Computed values

With HSE06 hybrid DFT, we obtain for B substituting for Si near the interface between SiO2 and Si(001) (7.8 Å from interface 1 on the Si side) (remark: one site in one model; shallow levels aren't counted) a thermodynamically stable charge state across the entire band gap of Si of -1 e.